formula, space group, system, method, remark, result
W5Si3, I4/mcm, "Cl substituting for W in an off-center position, the 16k W site", r²SCAN, not checked against measurements, "formation energy relative to that of Cl's most stable site (extreme W-rich limit, where a native defect costs no energy) 0.13 eV; formation energy relative to that of Cl's most stable site (extreme Si-rich limit, where a native defect costs no energy) 0.00 eV; formation energy relative to that of Cl's most stable site (chemical potentials midway between their two extremes) 0.00 eV"
Ru₂Al₃, "I4/mmm, no. 139", "substitutional Cl on the Al site, Al site, Wyckoff 4e", GGA-PBEsol, not checked against measurements, "formation energy relative to that of Cl's most stable site (extreme Ru-rich limit, where a native defect costs no energy) 0.00 eV; formation energy relative to that of Cl's most stable site (extreme Al-rich limit, where a native defect costs no energy) 0.15 eV; formation energy relative to that of Cl's most stable site (chemical potentials midway between their two extremes) 0.00 eV"
TaSi2, P6222, point defect Cl_i, r²SCAN, not checked against measurements; a host atom left its site as it relaxed, "formation energy relative to that of Cl's most stable site (extreme Ta-rich limit, where a native defect costs no energy) 4.91 eV; formation energy relative to that of Cl's most stable site (extreme Si-rich limit, where a native defect costs no energy) 4.14 eV; formation energy relative to that of Cl's most stable site (chemical potentials midway between their two extremes) 3.87 eV"
Al5W, P6322, point defect Cl_i, r²SCAN, not checked against measurements; may not be converged with the cell's size, "formation energy relative to that of Cl's most stable site (extreme Al-rich limit, where a native defect costs no energy) 2.01 eV; formation energy relative to that of Cl's most stable site (extreme W-rich limit, where a native defect costs no energy) 1.36 eV; formation energy relative to that of Cl's most stable site (chemical potentials midway between their two extremes) 1.09 eV"
Ni5Al3, Cmmm, "Cl substituting for Ni in an off-center position, the 4h Ni site, with the a axis shorter than b", GGA-PBEsol, not checked against measurements, "formation energy relative to that of Cl's most stable site (extreme Ni-rich limit, where a native defect costs no energy) 0.67 eV; formation energy relative to that of Cl's most stable site (extreme Al-rich limit, where a native defect costs no energy) 0.12 eV; formation energy relative to that of Cl's most stable site (chemical potentials midway between their two extremes) 0.21 eV"
Al3V, I4/mmm, "Cl substituting for Al in an off-center position, the 4d Al site, D022 structure", RPBE, not checked against measurements; it's magnetic in only some functionals, "formation energy relative to that of Cl's most stable site (extreme Al-rich limit, where a native defect costs no energy) 2.28 eV; formation energy relative to that of Cl's most stable site (extreme V-rich limit, where a native defect costs no energy) 0.12 eV; formation energy relative to that of Cl's most stable site (chemical potentials midway between their two extremes) 0.89 eV"
Al₈Mo₃, "C2/m, no. 12", "substitutional Cl on the Al site, 4i Wyckoff site of Al, closest atom Mo at a distance of 2.55 Å, unit cell with β = 101°", GGA-PBEsol, not checked against measurements, "formation energy relative to that of Cl's most stable site (extreme Al-rich limit, where a native defect costs no energy) 2.74 eV; formation energy relative to that of Cl's most stable site (extreme Mo-rich limit, where a native defect costs no energy) 0.44 eV; formation energy relative to that of Cl's most stable site (chemical potentials midway between their two extremes) 1.07 eV"
Al3Nb, I4/mmm, "Cl on Al's site, the 4d Al site, D022 structure", r²SCAN, not checked against measurements, "formation energy relative to that of Cl's most stable site (extreme Al-rich limit, where a native defect costs no energy) 3.17 eV; formation energy relative to that of Cl's most stable site (extreme Nb-rich limit, where a native defect costs no energy) 0.13 eV; formation energy relative to that of Cl's most stable site (chemical potentials midway between their two extremes) 0.98 eV"
Zr2Si, I4/mcm, point defect Cl_i, GGA-PBEsol, not checked against measurements, "formation energy relative to that of Cl's most stable site (extreme Zr-rich limit, where a native defect costs no energy) 3.81 eV; formation energy relative to that of Cl's most stable site (extreme Si-rich limit, where a native defect costs no energy) 0.61 eV; formation energy relative to that of Cl's most stable site (chemical potentials midway between their two extremes) 1.97 eV"
Cu2Al3, P-3m1, "off-center Cl on Al's site, the 2d Al site", RPBE, not checked against measurements, "formation energy relative to that of Cl's most stable site (extreme Cu-rich limit, where a native defect costs no energy) 0.01 eV; formation energy relative to that of Cl's most stable site (extreme Al-rich limit, where a native defect costs no energy) 0.54 eV; formation energy relative to that of Cl's most stable site (chemical potentials midway between their two extremes) 0.27 eV"
HfSi, Pnma, point defect Cl_i, r²SCAN, not checked against measurements, "formation energy relative to that of Cl's most stable site (extreme Hf-rich limit, where a native defect costs no energy) 5.31 eV; formation energy relative to that of Cl's most stable site (extreme Si-rich limit, where a native defect costs no energy) 3.09 eV; formation energy relative to that of Cl's most stable site (chemical potentials midway between their two extremes) 3.35 eV"
RuAl, Pm-3m, Cl on Ru's site, RPBE, not checked against measurements, "formation energy relative to that of Cl's most stable site (extreme Ru-rich limit, where a native defect costs no energy) 0.45 eV; formation energy relative to that of Cl's most stable site (extreme Al-rich limit, where a native defect costs no energy) 0.00 eV; formation energy relative to that of Cl's most stable site (chemical potentials midway between their two extremes) 0.00 eV"
Al2Y, Fd-3m, Cl substituting for Al in an off-center position, GGA-PBEsol, not checked against measurements, "formation energy relative to that of Cl's most stable site (extreme Al-rich limit, where a native defect costs no energy) 1.82 eV; formation energy relative to that of Cl's most stable site (extreme Y-rich limit, where a native defect costs no energy) 0.00 eV; formation energy relative to that of Cl's most stable site (chemical potentials midway between their two extremes) 0.02 eV"
Ta2Si, I4/mcm, point defect Cl_i, r²SCAN, not checked against measurements, "formation energy relative to that of Cl's most stable site (extreme Ta-rich limit, where a native defect costs no energy) 3.79 eV; formation energy relative to that of Cl's most stable site (extreme Si-rich limit, where a native defect costs no energy) 2.70 eV; formation energy relative to that of Cl's most stable site (chemical potentials midway between their two extremes) 1.68 eV"
HfSi2, Cmcm, "point defect Cl_Si, the 4c Si site whose nearest neighbor is Si at 2.39 Å", r²SCAN, not checked against measurements, "formation energy relative to that of Cl's most stable site (extreme Hf-rich limit, where a native defect costs no energy) 0.02 eV; formation energy relative to that of Cl's most stable site (extreme Si-rich limit, where a native defect costs no energy) 0.02 eV; formation energy relative to that of Cl's most stable site (chemical potentials midway between their two extremes) 0.02 eV"
RhSi, Pnma, point defect Cl_Si, r²SCAN, not checked against measurements, "formation energy relative to that of Cl's most stable site (extreme Rh-rich limit, where a native defect costs no energy) 0.00 eV; formation energy relative to that of Cl's most stable site (extreme Si-rich limit, where a native defect costs no energy) 1.68 eV; formation energy relative to that of Cl's most stable site (chemical potentials midway between their two extremes) 0.00 eV"
Cu, Fm-3m, point defect Cl_i, r²SCAN, not checked against measurements; may not be converged with the cell's size, formation energy relative to that of Cl's most stable site 2.40 eV
CoSi2, Fm-3m, point defect Cl_Co, r²SCAN, not checked against measurements, "formation energy relative to that of Cl's most stable site (extreme Co-rich limit, where a native defect costs no energy) 0.21 eV; formation energy relative to that of Cl's most stable site (extreme Si-rich limit, where a native defect costs no energy) 0.00 eV; formation energy relative to that of Cl's most stable site (chemical potentials midway between their two extremes) 0.00 eV"
Al3Lu, Pm-3m, Cl on Al's site, r²SCAN, not checked against measurements, "formation energy relative to that of Cl's most stable site (extreme Al-rich limit, where a native defect costs no energy) 0.59 eV; formation energy relative to that of Cl's most stable site (extreme Lu-rich limit, where a native defect costs no energy) 0.00 eV; formation energy relative to that of Cl's most stable site (chemical potentials midway between their two extremes) 0.00 eV"
LuSi, Cmcm, point defect Cl_i, RPBE, not checked against measurements, "formation energy relative to that of Cl's most stable site (extreme Lu-rich limit, where a native defect costs no energy) 2.95 eV; formation energy relative to that of Cl's most stable site (extreme Si-rich limit, where a native defect costs no energy) 0.79 eV; formation energy relative to that of Cl's most stable site (chemical potentials midway between their two extremes) 1.41 eV"
Rh₂Si, "Pnma, no. 62", "substitutional Cl on the Rh site, 4c Rh position, closest atom Si at 2.39 Å", GGA-PBEsol, not checked against measurements, "formation energy relative to that of Cl's most stable site (extreme Rh-rich limit, where a native defect costs no energy) 2.80 eV; formation energy relative to that of Cl's most stable site (extreme Si-rich limit, where a native defect costs no energy) 0.61 eV; formation energy relative to that of Cl's most stable site (chemical potentials midway between their two extremes) 0.73 eV"
Al3Zr, I4/mmm, "Cl on Al's site, the 4c Al site, D023 structure", r²SCAN, not checked against measurements, "formation energy relative to that of Cl's most stable site (extreme Al-rich limit, where a native defect costs no energy) 2.32 eV; formation energy relative to that of Cl's most stable site (extreme Zr-rich limit, where a native defect costs no energy) 0.19 eV; formation energy relative to that of Cl's most stable site (chemical potentials midway between their two extremes) 0.45 eV"
CuAl2, I4/mcm, point defect Cl_i, RPBE, not checked against measurements, "formation energy relative to that of Cl's most stable site (extreme Cu-rich limit, where a native defect costs no energy) 0.36 eV; formation energy relative to that of Cl's most stable site (extreme Al-rich limit, where a native defect costs no energy) 0.00 eV; formation energy relative to that of Cl's most stable site (chemical potentials midway between their two extremes) 0.17 eV"
ScAl, Pm-3m, point defect Cl_Sc, r²SCAN, not checked against measurements; may depend on the cell's size, "formation energy relative to that of Cl's most stable site (extreme Sc-rich limit, where a native defect costs no energy) 1.86 eV; formation energy relative to that of Cl's most stable site (extreme Al-rich limit, where a native defect costs no energy) 0.00 eV; formation energy relative to that of Cl's most stable site (chemical potentials midway between their two extremes) 0.92 eV"
Al3Hf, I4/mmm, "Cl substituting for Hf in an off-center position, D022 structure", GGA-PBEsol, not checked against measurements, "formation energy relative to that of Cl's most stable site (extreme Al-rich limit, where a native defect costs no energy) 0.00 eV; formation energy relative to that of Cl's most stable site (extreme Hf-rich limit, where a native defect costs no energy) 2.49 eV; formation energy relative to that of Cl's most stable site (chemical potentials midway between their two extremes) 1.02 eV"
Ti5Si3, P63/mcm, "Cl substituting for Ti in an off-center position, the 4d Ti site", RPBE, not checked against measurements, "formation energy relative to that of Cl's most stable site (extreme Ti-rich limit, where a native defect costs no energy) 5.40 eV; formation energy relative to that of Cl's most stable site (extreme Si-rich limit, where a native defect costs no energy) 3.98 eV; formation energy relative to that of Cl's most stable site (chemical potentials midway between their two extremes) 4.69 eV"
PdSi, Pnma, point defect Cl_Si, r²SCAN, not checked against measurements, "formation energy relative to that of Cl's most stable site (extreme Pd-rich limit, where a native defect costs no energy) 0.00 eV; formation energy relative to that of Cl's most stable site (extreme Si-rich limit, where a native defect costs no energy) 0.20 eV; formation energy relative to that of Cl's most stable site (chemical potentials midway between their two extremes) 0.00 eV"
Al3Ti, I4/mmm, "Cl substituting for Ti in an off-center position, D022 structure", GGA-PBEsol, not checked against measurements, "formation energy relative to that of Cl's most stable site (extreme Al-rich limit, where a native defect costs no energy) 0.00 eV; formation energy relative to that of Cl's most stable site (extreme Ti-rich limit, where a native defect costs no energy) 2.08 eV; formation energy relative to that of Cl's most stable site (chemical potentials midway between their two extremes) 0.83 eV"
Nb, Im-3m, point defect Cl_i, r²SCAN, not checked against measurements, formation energy relative to that of Cl's most stable site 0.00 eV
Al₂Ti, "Cmmm, no. 65", "substitutional Cl on the Al site, Al(2b) site, setting with a < b", GGA-PBEsol, not checked against measurements, "formation energy relative to that of Cl's most stable site (extreme Al-rich limit, where a native defect costs no energy) 1.66 eV; formation energy relative to that of Cl's most stable site (extreme Ti-rich limit, where a native defect costs no energy) 0.00 eV; formation energy relative to that of Cl's most stable site (chemical potentials midway between their two extremes) 0.56 eV"
CoSi, P213, point defect Cl_i, GGA-PBEsol, not checked against measurements; a host atom left its site as it relaxed; may not be converged with the cell's size, "formation energy relative to that of Cl's most stable site (extreme Co-rich limit, where a native defect costs no energy) 5.59 eV; formation energy relative to that of Cl's most stable site (extreme Si-rich limit, where a native defect costs no energy) 3.70 eV; formation energy relative to that of Cl's most stable site (chemical potentials midway between their two extremes) 4.57 eV"
Pd2Al3, P-3m1, off-center Cl on Pd's site, GGA-PBEsol, not checked against measurements, "formation energy relative to that of Cl's most stable site (extreme Pd-rich limit, where a native defect costs no energy) 0.10 eV; formation energy relative to that of Cl's most stable site (extreme Al-rich limit, where a native defect costs no energy) 0.00 eV; formation energy relative to that of Cl's most stable site (chemical potentials midway between their two extremes) 0.00 eV"